| Compound | System | Method | Remark | ¹¹⁵In NQCC (C_Q) [MHz] | Quadrupolar asymmetry parameter ηQ |
|---|---|---|---|---|---|
| amorphous phase of InGaZnO4 (3 K/ps quench) | In atom (bonded to 6 O at 2.10 to 2.34 Å), quenched, defect-free, sample ID 7 | r²SCAN | such values missed their lab check, which had only other elements; a learned potential made the glass; the sign means little, as η is near 1 | -180 | 0.91 |